Q: What does DFT-HSE06 give for TlLu₂GaS₄ (R3̄m)?
A: The atomic volume is 24.3 Å3/atom.

Q: What does DFT-r2SCAN give for PdAgH (P4/mmm)?
A: The magnetization M is 0.00 μB/atom.

Q: What does r²SCAN+rVV10 give for Cs₃NiGe₄ (Pmmn)?
A: The calculated density is 4.59 g/cc, the atomization energy per atom is 3.14 eV/atom and the total density of states (TDOS) at EF is 0.255 per eV per atom.

Task: estimate the r²SCAN+rVV10 result for CaCd2Sb2 (P63/mmc).
Answer: magnetization M 0.00 μB/atom

When LuI3 (R-3) is measured, the band gap is 4.2 eV and the density is 5.68 g/cm³.
Q: What does HSE06+D3 give for lutetium triiodide (LuI₃) (R3̄)?
A: The computed smallest direct gap is 4.03 eV, the calculated density is 6.00 g/cc and the energy above the lowest-energy combination of other phases is -305 meV per atom.

Q: What does the learned potential PET-MAD, at its own relaxed structure and not DFT's give for Ta₂WH₂ (I4/mmm)?
A: The V_atom (MLIP) is 11.34 Å3/atom, the formation energy predicted by a machine-learning potential is -0.135 eV/atom and the energy relative to competing phases (MLIP) is -1 meV per atom.

Task: estimate the PBE0 result for LuGeF7 (P21/c).
Answer: magnetization M 0.00 μB/atom

Q: What does DFT-r2SCAN give for Mg3Ir (P63cm)?
A: The computed energy band gap is 0.00 eV.

Q: What does DFT-r2SCAN give for MgHfRh₂ (Fm3̄m)?
A: The mean interband contribution to Im ε between 800 and 2500 nm is 52.8, the average C_abs/V of a small sphere in water (λ = 700–1350 nm) is 4.4 μm² per μm³ and the average C_abs/V of a small sphere in water (λ = 400–700 nm) is 21.0 μm² per μm³.

Q: What does r²SCAN+rVV10 give for Na₂ZnGeSe₄ (Pc)?
A: The calculated density is 4.17 g/cc, the energy above the lowest-energy combination of other phases is 27 meV per atom and the atomization energy per atom is 3.20 eV/atom.

Task: estimate the an independent-particle absorption spectrum (r²SCAN+rVV10, shifted to HSE06's gap) result for SnOF2 (C2/c).
Answer: optical birefringence at 589 nm 0.134, real part of the complex refractive index at 589 nm 1.69 and computed absorption onset relative to the band gap 0.39 eV

Task: estimate the r²SCAN+D4 result for BiSbO₂I₂ (Pmma).
Answer: minimum eigenvalue of the hole effective-mass tensor 0.59 m_0, hole effective mass in the heaviest direction 20.25 m_0, splitting between the top two valence bands at the VBM 0.04 eV and mean conduction-band effective mass parallel to the layers 0.22 m_0